Calculated properties

We ran optB88-vdW on Mo substituting for Zr (13-fold site) in Co2Zr3Si4 in C2/m (1 in 9) and found that its N(E) within ~0.4 eV of EF is 0.609 states/eV per atom.
We ran PET-OMat-S (machine-learned potential) on Ni2H in P-3m1 and found that its volume is 7.9 Å³ per atom.
We ran r²SCAN on tetragonal Sc5Pd4Au in P4/mmm, #123 and found that its N(E) within ~0.4 eV of EF is 0.667 states/eV per atom.
We ran GGA-PBEsol on Ba2IrCuS4O2 in C2/m (remark: doubtful: the cell and its end members may not have kept one structure) and found that its energy relative to the composition-weighted average of Ba2IrCuO6 and Ba2IrCuS6 in their I4/m forms is 36.30 meV atom⁻¹.
We ran HSE on As substituting for Ge (site 2 of 3) in trigonal IrGe4 in P3_121, #152 (sublattice concentration 1/24) and found that its substitution energy E_sub is -0.23 eV.
We ran HSE on the (10-10) surface plane of rhombohedral Ti5Si in R32, #155 (7.2 Å thick layer) and found that its calculated bandgap energy is 0.00 eV.
When the (110) surface plane of tetragonal Y3ZnGa2 in P4/mmm, #123 (7.4 Å thick layer) is calculated with SevenNet-l3i5 (machine-learned potential) (remark: doubtful: the cell's symmetry or starting geometry may have kept it from a lower structure), the specific surface energy is 0.75 J/m².
We ran GGA-PBEsol on monoclinic SnGe3S2TeSe in Cm, #8 and found that its volume is 22.7 Å³ per atom.
When the (100) surface plane of tetragonal RaMnSbF in P4/nmm, #129 (4.5 Å thick layer) is calculated with r²SCAN (remark: not the ground state), the N(E) within ~0.2 eV of EF is 0.176 states/eV per atom, the spin polarization around the Fermi energy is 16.19 % and the maximum atom-resolved spin moment is 3.721 Bohr magnetons.
We ran HSE on the (001) surface plane of monoclinic Pt2Ag in P2_1/m, #11 (8.3 Å thick layer) and found that its N(E) within ~0.2 eV of EF is 0.627 states/eV per atom.
We ran HSE on the (010) surface plane of orthorhombic KTl2Br3 in Immm, #71 (9.8 Å thick layer) and found that its specific surface energy is 0.08 J/m².
When the (11-20) surface of Mg3Ga in P-6m2 (9.5 Å film) is calculated with GGA-PBEsol, the specific surface energy is 0.79 J/m².
We ran optB88-vdW on the (010) surface plane of monoclinic In3Al2N3P2 in Cm, #8 (7.2 Å thick layer) and found that its ionization potential (IP) is 5.19 eV.
We ran GGA-PBEsol on Ni substituting for Cu in UCuAs2 in P4/nmm (1 in 8) and found that its N(E) within ~0.4 eV of EF is 1.517 states/eV per atom, its spin polarization around the Fermi energy is 74.12 %, its total spin moment per cell is 16.49 Bohr magnetons and its maximum atom-resolved spin moment is 1.833 Bohr magnetons.
When a (0001) film of Co2Se3 (about 10 Å thick) is calculated with r²SCAN (remark: doubtful: the cells may differ in a second way, such as a distortion that only some of them made, so their differences needn't come from the stated change), the N(E) within ~0.2 eV of EF is 0.512 states/eV per atom.
When monoclinic InGaAl3As5 in Cm, #8 is calculated with HSE, the calculated Eg^dir is 1.893 eV.
When a (001)-oriented film of TiTa2W8 (about 14 Å thick, orientation given in the ordered crystal's axes, with molybdenum in place of the outermost tungsten) is calculated with HSEsol, the work function is 3.85 eV.
We ran r2SCAN+rVV10 on a neutral Cu interstitial defect in trigonal LiRaFeF6 in P312, #149 (simulation box of 27 atoms) and found that its total spin moment per cell is 14 Bohr magnetons and its maximum atom-resolved spin moment is 4.091 Bohr magnetons.
When Au substituting for Pt in tetragonal Ir2Rh9Pt in P4/mmm, #123 (sublattice concentration 1/4) is calculated with GGA-PBEsol, the N(E) within ~0.4 eV of EF is 1.290 states/eV per atom.
When a neutral Sb vacancy (site 2 of 4) in monoclinic InGa3Sb4 in Pm, #6 (vs. pure elements, 32 atoms/cell) is calculated with PET-MAD-S 1.6+D3(BJ) (machine-learned potential), the energy of formation is 2.69 eV.
When neutral antisite Ti on the Si sublattice (10-fold site) in orthorhombic TiTaSi4 in F222, #22 (simulation box of 36 atoms) is calculated with r²SCAN, the average outward displacement of the defect's nearest neighbors is 0.023 Å and the largest displacement of a host atom is 0.101 Å.
We ran WC on the (110) surface of Mg3HfPd4 in P4/mmm (4.6 Å film) and found that its N(E) within ~0.2 eV of EF is 0.497 states/eV per atom.
When orthorhombic MoIr2Co in Cmcm, #63 is calculated with r2SCAN-L, the N(E) within ~0.4 eV of EF is 0.869 states/eV per atom.
We ran r²SCAN on Hg substituting for Ag (5-fold site) in Ag6SiSO8 in I41/amd (1 in 12) and found that its a-axis length is 6.954 Å, its cell parameter along the c axis is 18.15 Å, its average distance from the dopant site to its 2 nearest neighbors is 2.254 Å and its relative change in mean atomic volume is 1.141 %.